* Sn₃SbTe₄ in I4/mmm, No. 139: r²SCAN+rVV10 states at the Fermi level per eV per atom of its element (Sn 5s) 0.021, states at the Fermi level per eV per atom of its element (Sn 5p) 0.26, states at the Fermi level per eV per atom of its element (Sb 5s) 0.012, states at the Fermi level per eV per atom of its element (Sb 5p) 1.06, states at the Fermi level per eV per atom of its element (Te 5s) 0.044, states at the Fermi level per eV per atom of its element (Te 5p) 0.098
* ZnGa3Sn in P21/m: r2SCAN interband ε2 (0.5 eV) 156, interband ε2 (0.75 eV) 111, interband ε2 (1 eV) 92, interband ε2 (1.25 eV) 67, interband ε2 (1.5 eV) 54, interband ε2 (2 eV) 28
* InAgCs₂At₆ in Fm3̄m, No. 225: r²SCAN+rVV10 states at the Fermi level 0.16 per eV per atom
* Sr3ScIrO6 in R-3c: r2SCAN electron mass (in the ab plane) 5.6 m_e, electron mass (along c) 0.58 m_e
* TiRuRh6 in P4/mmm, 99Ru Mössbauer spectrum: r2SCAN isomer shift against Ru metal (Ru) -0.05 mm/s, quadrupole coupling (Ru) 0.16 mm/s, field gradient Vzz (Ru) 2.01 ×10²¹ V/m², field gradient's asymmetry (Ru) 0.00
* CsGeSbTe₃ in P2₁/m, No. 11: r²SCAN+rVV10 electron mass (along b) 0.12 m_e, electron mass (at 3° from a) 0.85 m_e, electron mass (at 3° from the normal to the ab plane) 5.0 m_e
* Ba2GdSbO6 in R-3: r2SCAN sizes of spin moments (with spin-orbit coupling, Gd) 6.81 μB, net spin moment (with spin-orbit coupling) 6.97 μB per formula unit
* C11H12N4O in C2/c: r²SCAN+rVV10 electrons per atom (filled shells, C 2p) 2.7, band centre from the valence band top (filled shells, C 2p) -4.62 eV, electrons per atom (filled shells, H 1s) 0.6, band centre from the valence band top (filled shells, H 1s) -5.93 eV, electrons per atom (filled shells, O 2p) 4.8, band centre from the valence band top (filled shells, O 2p) -2.01 eV
* Nb2PdSe6 in C2/m: r²SCAN+rVV10 bulk modulus 42 GPa
* K2CrPu3O12 in Cm: r²SCAN+U formation energy -2.39 eV per atom
* VSnInCl₆ in P312, No. 149: r²SCAN+U+rVV10 field gradient Vzz (V) 6.73 ×10²¹ V/m², field gradient's asymmetry (V) 0.00, quadrupole coupling size (V) 8.46 MHz, highest NQR line (V) 1.81 MHz, field gradient Vzz (Cl) -8.49 ×10²¹ V/m², field gradient's asymmetry (Cl) 0.55
* Sr6Co2RuO12 in C2/m: r²SCAN+U log moment slope with log volume 0.64, hydrostatic bulk modulus 120 GPa